DFT results

Within RPBE//rev-vdW-DF2, SiH2Cl2 adsorbed on Co/Si-terminated CoSi(100) precovered with 1.3 iPr-amd per nm² (1.56 nm² cell, iPr-amd: N,N'-diisopropylacetamidinate) (remark: the same calculation in rev-vdW-DF2 missed its lab check on clean surfaces; it may split as it lands) is found to have a chemisorption or physisorption energy (negative if bound) of -0.20 eV.
Ru(EtCp)2 adsorbed on hydroxylated wurtzite ZnO(0001), with 5.6 bridging OH per nm² (coverage 0.92 per nm², intact) was studied in ωB97M-V//r2SCAN+rVV10 (remark: not checked against measurements; the slab has an unscreened polarization field), where its E_slab+ads − E_slab − E_ads,free equals -1.19 eV.
Within r2SCAN+rVV10//rev-vdW-DF2, MoO₂I₂ on the (110) surface of molybdenum precovered with 14.3 zinc atoms per nm² (simulation cell of 1.12 nm² in the surface plane) (remark: the same calculation in rev-vdW-DF2 missed its lab check on clean surfaces; an adsorbed state may be short-lived; it may split as it lands) is found to have a chemisorption or physisorption energy (negative if bound) of -2.21 eV and an adsorption energy relative to that on the clean surface (positive = destabilized) of 4.79 eV.
Within r2SCAN+rVV10//rev-vdW-DF2, HCOOH adsorbed on a Ru(0001) slab already carrying 3.1 Me-amd per nm² (1.59 nm² cell, Me-amd: N,N'-dimethylacetamidinate) (remark: the same calculation in rev-vdW-DF2 missed its lab check on clean surfaces) is found to have a chemisorption or physisorption energy (negative if bound) of -0.58 eV.
atomic Cl adsorbed on Si-terminated MnP-type RhSi(011) (axes b < a < c) precovered with 12.6 Si per nm² (1.58 nm² cell) was studied in RPBE//rev-vdW-DF2 (remark: the same calculation in rev-vdW-DF2 missed its lab check on clean surfaces; the surface itself rearranges; the search may have missed a lower arrangement of the layer), where its chemisorption or physisorption energy (negative if bound) equals -3.21 eV and its adsorption energy relative to that on the clean surface (positive = destabilized) equals 0.09 eV.
Within rev-vdW-DF2, CO₂ on Al-terminated ZrAl₃(110) with the ZrAl₃-type (D0₂₃) structure (remark: this method missed its lab check) is found to have a chemisorption or physisorption energy (negative if bound) of -1.02 eV and an energy of formation from H₂O(g), CH₄(g) and H₂(g) of 0.97 eV.
Within RPBE//rev-vdW-DF2, PF₃ adsorbate on RuSi(110) in the CsCl structure, terminated by both Ru and Si, carrying 12.3 preadsorbed Si per nm² (simulation cell of 0.97 nm² in the surface plane) (remark: the same calculation in rev-vdW-DF2 missed its lab check on clean surfaces) is found to have a chemisorption or physisorption energy (negative if bound) of 0.31 eV and an adsorption energy relative to that on the clean surface (positive = destabilized) of 1.28 eV.
Al(C₂H₅)₂I on Al/Cu-terminated θ-CuAl₂(101) was studied in rev-vdW-DF2 (remark: this method missed its lab check; a bond is so stretched that an adsorbate may be little more than its pieces), where its chemisorption or physisorption energy (negative if bound) equals -1.67 eV and its reaction energy to form it from solid aluminum and gaseous CH₄, HI and H₂ equals 0.16 eV.
Rh(acac)(CO)₂/Rh(100) (acac: acetylacetonate) was studied in r2SCAN+rVV10//rev-vdW-DF2 (remark: the same calculation in rev-vdW-DF2 missed its lab check), where its chemisorption or physisorption energy (negative if bound) equals -4.88 eV and its reaction energy to form it from solid rhodium and gaseous CH₄, H₂O and H₂ equals 6.10 eV.
CHF3 adsorbed on fluorinated rutile SnO2(110), with 4.7 terminal F and 4.7 bridging F per nm² (coverage 0.78 per nm², intact) was studied in r2SCAN+rVV10 (remark: not checked against measurements; depends on the slab's thickness), where its E_slab+ads − E_slab − E_ads,free equals -0.35 eV.
Within optB88-vdW//rev-vdW-DF2, IrF6 adsorbed on Si-terminated IrSi(011) (axes b < a < c) precovered with 3.8 N(CH3)2 per nm² (1.57 nm² cell) (remark: the same calculation in rev-vdW-DF2 missed its lab check on clean surfaces; the layer rearranges into a higher form than its reference, and a lower one may exist) is found to have a chemisorption or physisorption energy (negative if bound) of -5.15 eV.
N₂H₄ adsorbed on the hydroxylated bixbyite In₂O₃ (111) surface (3.4 bridging OH nm⁻²) (undissociated, 0.56 molecules/nm²) was studied in ωB97M-V//r2SCAN+rVV10 (remark: not checked against measurements), where its E_slab+ads − E_slab − E_ads,free equals -1.38 eV.